First-principles data

Task: estimate the r²SCAN result for orthorhombic K2SnF6·H2O (No. 70).
Answer: conduction-band density-of-states effective mass 0.72 mₑ, effective density of states in the conduction band at 300 K 1.5e+19 per cm³, energy separation to the next conduction band 0.85 eV, m_dh* 31 mₑ, effective valence band density of states (300 K) 4.3e+21 per cm³ and energy separation between the two highest valence bands 0.00 eV

Task: estimate the r²SCAN result for K3AuO2 (P42/mnm).
Answer: conduction-band density-of-states effective mass 5.1 mₑ, effective density of states in the conduction band at 300 K 2.9e+20 per cm³, energy separation to the next conduction band 0.23 eV, effective mass of a hole (m*_h) 8.2 mₑ, m_dh* 21 mₑ and effective valence band density of states (300 K) 2.4e+21 per cm³

Task: estimate the r²SCAN result for monoclinic TlOsTaO6 (No. 8).
Answer: conduction-band density-of-states effective mass 4.3 mₑ, effective density of states in the conduction band at 300 K 2.2e+20 per cm³, E(next same-spin CB) − E(lowest CB) 0.05 eV, spin splitting between the conduction band edges 0.09 eV, effective mass of a hole (m*_h) 4.8 mₑ and m_dh* 3.8 mₑ

Task: estimate the r²SCAN result for monoclinic Ba2DyNpO6 (No. 12).
Answer: conduction-band density-of-states effective mass 9.8 mₑ, effective density of states in the conduction band at 300 K 7.7e+20 per cm³, E(next same-spin CB) − E(lowest CB) 0.00 eV, effective mass of a hole (m*_h) 10 mₑ, m_dh* 9.4 mₑ and effective valence band density of states (300 K) 7.2e+20 per cm³

Task: estimate the r²SCAN result for triclinic Cs2In2(Te4O10)(TeO3)2 (No. 2).
Answer: conduction-band density-of-states effective mass 5.7 mₑ, effective density of states in the conduction band at 300 K 3.4e+20 per cm³, energy separation to the next conduction band 0.28 eV, effective mass of a hole (m*_h) 4.9 mₑ, m_dh* 5.9 mₑ and effective valence band density of states (300 K) 3.6e+20 per cm³

Q: What does r2SCAN+rVV10 give for triclinic C10H9NO6 (No. 2)?
A: The conduction-band density-of-states effective mass is 11 mₑ, the effective density of states in the conduction band at 300 K is 9.7e+20 per cm³, the energy separation to the next conduction band is 0.00 eV, the effective mass of a hole (m*_h) is 7.6 mₑ, the m_dh* is 13 mₑ and the effective valence band density of states (300 K) is 1.2e+21 per cm³.

Task: estimate the r²SCAN result for hexagonal Nd2OSeF2 (No. 176).
Answer: conduction-band density-of-states effective mass 1.3 mₑ, effective density of states in the conduction band at 300 K 3.8e+19 per cm³, energy separation to the next conduction band 0.12 eV, effective mass of a hole (m*_h) 3.7 mₑ, m_dh* 7.2 mₑ and effective valence band density of states (300 K) 4.9e+20 per cm³

Q: What does r2SCAN+U give for Y2CrO5 (Pnma)?
A: The conduction-band density-of-states effective mass is 14 mₑ, the effective density of states in the conduction band at 300 K is 1.3e+21 per cm³, the E(next same-spin CB) − E(lowest CB) is 0.00 eV, the effective mass of a hole (m*_h) is 1.2 mₑ, the m_dh* is 6.8 mₑ and the effective valence band density of states (300 K) is 4.4e+20 per cm³.

Task: estimate the r²SCAN result for rhombohedral RbBrF6 (No. 166).
Answer: conduction-band density-of-states effective mass 21 mₑ, effective density of states in the conduction band at 300 K 2.4e+21 per cm³, energy separation to the next conduction band 0.00 eV, effective mass of a hole (m*_h) 6.2 mₑ, m_dh* 9.7 mₑ and effective valence band density of states (300 K) 7.6e+20 per cm³

Task: estimate the r2SCAN+U result for trigonal TlMnMoF6 (No. 163).
Answer: conduction-band density-of-states effective mass 1.4 mₑ, effective density of states in the conduction band at 300 K 4.2e+19 per cm³, E(next same-spin CB) − E(lowest CB) 0.27 eV, spin splitting between the conduction band edges 0.31 eV, effective mass of a hole (m*_h) 4.2 mₑ and m_dh* 3.6 mₑ

Q: What does r2SCAN+rVV10 give for monoclinic K2TlPaS4 (No. 10)?
A: The conduction-band density-of-states effective mass is 12 mₑ, the effective density of states in the conduction band at 300 K is 1e+21 per cm³, the energy separation to the next conduction band is 0.04 eV, the effective mass of a hole (m*_h) is 0.78 mₑ, the m_dh* is 1.0 mₑ and the effective valence band density of states (300 K) is 2.5e+19 per cm³.

Q: What does r2SCAN+rVV10 give for orthorhombic RbLaMgS3 (No. 63)?
A: The conduction-band density-of-states effective mass is 0.90 mₑ, the effective density of states in the conduction band at 300 K is 2.2e+19 per cm³, the energy separation to the next conduction band is 0.24 eV, the effective mass of a hole (m*_h) is 2.8 mₑ, the m_dh* is 7.5 mₑ and the effective valence band density of states (300 K) is 5.2e+20 per cm³.

Task: estimate the r²SCAN result for Rb3Dy2ErO6 (C2/m).
Answer: conduction-band density-of-states effective mass 1.3 mₑ, effective density of states in the conduction band at 300 K 3.7e+19 per cm³, energy separation to the next conduction band 0.91 eV, effective mass of a hole (m*_h) 2.2 mₑ, m_dh* 6.7 mₑ and effective valence band density of states (300 K) 4.4e+20 per cm³

Q: What does r²SCAN give for tetragonal LiCu3Br4 (No. 121)?
A: The conduction-band density-of-states effective mass is 0.27 mₑ, the effective density of states in the conduction band at 300 K is 3.5e+18 per cm³, the energy separation to the next conduction band is 1.93 eV, the effective mass of a hole (m*_h) is 1.8 mₑ, the m_dh* is 4.0 mₑ and the effective valence band density of states (300 K) is 2e+20 per cm³.

Q: What does r²SCAN give for monoclinic Ca2AmSbO6 (No. 7)?
A: The conduction-band density-of-states effective mass is 4.9 mₑ, the effective density of states in the conduction band at 300 K is 2.7e+20 per cm³, the E(next same-spin CB) − E(lowest CB) is 0.00 eV, the spin splitting between the conduction band edges is 2.12 eV, the effective mass of a hole (m*_h) is 37 mₑ and the m_dh* is 13 mₑ.

Q: What does r2SCAN+rVV10 give for Tl2TbDySe4 (P2/m)?
A: The conduction-band density-of-states effective mass is 3.0 mₑ, the effective density of states in the conduction band at 300 K is 1.3e+20 per cm³, the energy separation to the next conduction band is 0.02 eV, the effective mass of a hole (m*_h) is 0.28 mₑ, the m_dh* is 0.30 mₑ and the effective valence band density of states (300 K) is 4.2e+18 per cm³.